First-principles data

crystal & symmetry & functional & remark & total magnetic moment per atom [Bohr magnetons per atom] \\
\hline
tetragonal Ca4 Ir2 Si1 & P4/mmm & DFT (r2SCAN) & - & 0.00 \\
BaSc3Os2Ge & P4/nmm & DFT (r2SCAN) & - & 0.00 \\
orthorhombic Al1 C2 N1 Si2 & Pmn2₁ & DFT (r2SCAN) & - & 0.00 \\
tetragonal Ba5 Hf4 N10 Nb1 & P4/n & DFT (r2SCAN) & - & 0.00 \\
monoclinic Bi6 La12 Ni1 Se5 & C2/m & DFT (r2SCAN) & the magnetic order is undecided & 0.00 \\
Lu2SnO & Cmcm & HSEsol & - & 0.00 \\
orthorhombic Al1 Lu1 O3 & Pnma & DFT (r2SCAN) & - & 0.00 \\
monoclinic Li₂WO₄·H₂O & Cc & DFT (r2SCAN) & - & 0.00 \\